DFT-HSE06 predicts that Cu on Zn's site next to S on O's site in wurtzite ZnO [P63mc] (in its lowest form at each charge) (remark: not checked against measurements) has a lowest principal value of the elastic dipole tensor for q = +2, E<sub>F</sub> = E<sub>VBM</sub> (positive = expansive) of 15.3 eV, a P<sub>2</sub> (principal elastic dipole components ordered P<sub>1</sub> ≤ P<sub>2</sub> ≤ P<sub>3</sub>, positive = expansive), q = +2, E<sub>F</sub> = E<sub>VBM</sub> of 22.2 eV and a largest elastic dipole eigenvalue at charge +2, Fermi energy at the valence-band maximum (positive if the lattice expands) of 24.0 eV.
DD-r2SCAN gives the S<sub>C</sub>-V<sub>Si</sub> associate in 4H-SiC (in its lowest form at each charge) (remark: the spin is unsure; not checked against measurements) an algebraically smallest eigenvalue of P<sub>ij</sub>, the elastic dipole tensor, in the 0 charge state (positive if the crystal expands) of 9.6 eV, a P<sub>2</sub> (q = 0), elastic dipole tensor eigenvalue with P<sub>1</sub> ≤ P<sub>2</sub> ≤ P<sub>3</sub> (positive for expansion) of 12.1 eV and a maximum eigenvalue of the elastic dipole tensor P<sub>ij</sub> for q = 0 (positive = expansive) of 12.1 eV.
RPBE predicts that S<sub>Zr</sub> in rock-salt ZrN [Fm-3m] (remark: not checked against measurements) has a lowest principal elastic dipole moment (positive sign: defect expands the lattice) of 9.4 eV, an intermediate eigenvalue of the elastic dipole tensor (positive for lattice expansion) of 9.4 eV and a maximum eigenvalue of the elastic dipole tensor P<sub>ij</sub> (positive = expansive) of 10.8 eV.
DD-r2SCAN gives the Al<sub>Si</sub>-V<sub>O</sub> associate in zircon-type ZrSiO<sub>4</sub> (in its lowest form at each charge) (remark: the supercell may bias an open shell's anisotropy; not checked against measurements) an algebraically smallest eigenvalue of P<sub>ij</sub>, the elastic dipole tensor, in the 0 charge state (positive if the crystal expands) of 0.3 eV, a P<sub>2</sub> (q = 0), elastic dipole tensor eigenvalue with P<sub>1</sub> ≤ P<sub>2</sub> ≤ P<sub>3</sub> (positive for expansion) of 1.0 eV and a maximum eigenvalue of the elastic dipole tensor P<sub>ij</sub> for q = 0 (positive = expansive) of 7.5 eV.
DFT-r2SCAN predicts that the Cl<sub>O</sub>-Ge<sub>Al</sub> associate in α-Al<sub>2</sub>O<sub>3</sub> (in its lowest form at each charge) (remark: not checked against measurements) has a lowest principal value of the elastic dipole tensor for q = -2, E<sub>F</sub> = E<sub>VBM</sub> (positive = expansive) of 32.2 eV, a P<sub>2</sub> (principal elastic dipole components ordered P<sub>1</sub> ≤ P<sub>2</sub> ≤ P<sub>3</sub>, positive = expansive), q = -2, E<sub>F</sub> = E<sub>VBM</sub> of 54.6 eV and a largest elastic dipole eigenvalue at charge -2, Fermi energy at the valence-band maximum (positive if the lattice expands) of 62.2 eV.
DD-r2SCAN gives the S<sub>O</sub>-F<sub>i</sub> associate in low quartz (SiO<sub>2</sub>) (in its lowest form at each charge) (remark: not checked against measurements) a lowest principal value of the elastic dipole tensor for q = +1, E<sub>F</sub> = E<sub>VBM</sub> (positive = expansive) of 2.0 eV, a P<sub>2</sub> (principal elastic dipole components ordered P<sub>1</sub> ≤ P<sub>2</sub> ≤ P<sub>3</sub>, positive = expansive), q = +1, E<sub>F</sub> = E<sub>VBM</sub> of 4.4 eV and a largest elastic dipole eigenvalue at charge +1, Fermi energy at the valence-band maximum (positive if the lattice expands) of 10.4 eV.
DFT-r2SCAN gives N on O's site next to Y on Hf's site in HfZrO4 [Pc] (an ordered alloy, in its lowest form at each charge) (remark: the supercell may bias an open shell's anisotropy; not checked against measurements) a lowest principal value of the elastic dipole tensor for q = +3, E<sub>F</sub> = E<sub>VBM</sub> (positive = expansive) of 14.7 eV, a P<sub>2</sub> (principal elastic dipole components ordered P<sub>1</sub> ≤ P<sub>2</sub> ≤ P<sub>3</sub>, positive = expansive), q = +3, E<sub>F</sub> = E<sub>VBM</sub> of 19.8 eV and a largest elastic dipole eigenvalue at charge +3, Fermi energy at the valence-band maximum (positive if the lattice expands) of 24.3 eV.
DFT-r2SCAN predicts that the Zn<sub>Ga</sub>-Zn<sub>Ga</sub> associate in wurtzite GaN [P6<sub>3</sub>mc] (in its lowest form at each charge) (remark: the pair may not be bound; not checked against measurements) has a lowest principal value of the elastic dipole tensor for q = -2, E<sub>F</sub> = E<sub>VBM</sub> (positive = expansive) of 2.7 eV, a P<sub>2</sub> (principal elastic dipole components ordered P<sub>1</sub> ≤ P<sub>2</sub> ≤ P<sub>3</sub>, positive = expansive), q = -2, E<sub>F</sub> = E<sub>VBM</sub> of 3.0 eV and a largest elastic dipole eigenvalue at charge -2, Fermi energy at the valence-band maximum (positive if the lattice expands) of 8.5 eV.